Calculated properties

r²SCAN+rVV10 gives intermetallic Ba$_2$NiRhBi$_4$ (Amm2) (remark: metallic, and in good metals electrons carry most of the heat) a ratio of bulk to shear moduli (K/G) of 2.31, a longitudinal sound velocity of 3.15 km s⁻¹, a transverse elastic wave velocity v$_t$ of 1.65 km s⁻¹, an average sound velocity of 1.84 km s⁻¹, a Θ$_D$ of 179 K and a minimum phonon thermal conductivity of 0.38 W m-1 K-1. DFT (r2SCAN) gives intermetallic SrCoSn$_3$ (I4mm) (remark: metallic, and in good metals electrons carry most of the heat) a ratio of bulk to shear moduli (K/G) of 2.34, a longitudinal sound velocity of 3.92 km s⁻¹, a transverse elastic wave velocity v$_t$ of 2.05 km s⁻¹, an average sound velocity of 2.29 km s⁻¹, a Θ$_D$ of 236 K and a minimum phonon thermal conductivity of 0.53 W m-1 K-1. r²SCAN+rVV10 predicts that CuPt-ordered InAs$_{0.5}$P$_{0.5}$ has a ratio of bulk to shear moduli (K/G) of 2.09, a longitudinal sound velocity of 4.53 km s⁻¹, a transverse elastic wave velocity v$_t$ of 2.44 km s⁻¹, an average sound velocity of 2.73 km s⁻¹, a Θ$_D$ of 272 K and a minimum phonon thermal conductivity of 0.59 W m-1 K-1. DFT (r2SCAN) gives Ba4Zr3TiO12 (P4/mmm) a ratio of bulk to shear moduli (K/G) of 1.60, a longitudinal sound velocity of 7.04 km s⁻¹, a transverse elastic wave velocity v$_t$ of 4.11 km s⁻¹, an average sound velocity of 4.56 km s⁻¹, a Θ$_D$ of 559 K and a minimum phonon thermal conductivity of 1.4 W m-1 K-1. DFT (r2SCAN) predicts that intermetallic RuRhPdPt (P4mm) (remark: metallic, and in good metals electrons carry most of the heat) has a ratio of bulk to shear moduli (K/G) of 2.08, a longitudinal sound velocity of 5.39 km s⁻¹, a transverse elastic wave velocity v$_t$ of 2.92 km s⁻¹, an average sound velocity of 3.26 km s⁻¹, a Θ$_D$ of 399 K and a minimum phonon thermal conductivity of 1.1 W m-1 K-1. DFT (r2SCAN) gives intermetallic Ca$_2$In$_7$Sn$_2$ (C2/m) (remark: metallic, and in good metals electrons carry most of the heat) a ratio of bulk to shear moduli (K/G) of 3.72, a longitudinal sound velocity of 3.02 km s⁻¹, a transverse elastic wave velocity v$_t$ of 1.34 km s⁻¹, an average sound velocity of 1.51 km s⁻¹, a Θ$_D$ of 150 K and a minimum phonon thermal conductivity of 0.35 W m-1 K-1. r²SCAN+rVV10 predicts that SrIn2Se4 (I422) has a ratio of bulk to shear moduli (K/G) of 1.73, a longitudinal sound velocity of 3.37 km s⁻¹, a transverse elastic wave velocity v$_t$ of 1.92 km s⁻¹, an average sound velocity of 2.14 km s⁻¹, a Θ$_D$ of 208 K and a minimum phonon thermal conductivity of 0.43 W m-1 K-1. r²SCAN+U predicts that strontium indium chromium fluoride (SrIn$_2$CrF$_8$) (P-1) has a ratio of bulk to shear moduli (K/G) of 1.74, a longitudinal sound velocity of 3.87 km s⁻¹, a transverse elastic wave velocity v$_t$ of 2.21 km s⁻¹, an average sound velocity of 2.45 km s⁻¹, a Θ$_D$ of 296 K and a minimum phonon thermal conductivity of 0.76 W m-1 K-1. DFT (r2SCAN) gives Ti$_2$MnIr$_2$AuGa$_2$ (Pmm2) (remark: metallic, and in good metals electrons carry most of the heat) a ratio of bulk to shear moduli (K/G) of 2.56, a longitudinal sound velocity of 4.43 km s⁻¹, a transverse elastic wave velocity v$_t$ of 2.24 km s⁻¹, an average sound velocity of 2.52 km s⁻¹, a Θ$_D$ of 305 K and a minimum phonon thermal conductivity of 0.82 W m-1 K-1. r²SCAN+rVV10 predicts that Ba2LaAlS5 (Cmc21) has a ratio of bulk to shear moduli (K/G) of 2.00, a longitudinal sound velocity of 4.26 km s⁻¹, a transverse elastic wave velocity v$_t$ of 2.33 km s⁻¹, an average sound velocity of 2.60 km s⁻¹, a Θ$_D$ of 258 K and a minimum phonon thermal conductivity of 0.55 W m-1 K-1. DFT (r2SCAN) predicts that iron platinum antimonide (FePt$_5$Sb) (P4/mmm) (remark: metallic, and in good metals electrons carry most of the heat) has a ratio of bulk to shear moduli (K/G) of 2.75, a longitudinal sound velocity of 4.28 km s⁻¹, a transverse elastic wave velocity v$_t$ of 2.12 km s⁻¹, an average sound velocity of 2.37 km s⁻¹, a Θ$_D$ of 277 K and a minimum phonon thermal conductivity of 0.72 W m-1 K-1. DFT (r2SCAN) gives indium fluoride (InF$_3$) (Pm-3m) a ratio of bulk to shear moduli (K/G) of 2.61, a longitudinal sound velocity of 6.03 km s⁻¹, a transverse elastic wave velocity v$_t$ of 3.04 km s⁻¹, an average sound velocity of 3.41 km s⁻¹, a Θ$_D$ of 389 K and a minimum phonon thermal conductivity of 0.99 W m-1 K-1.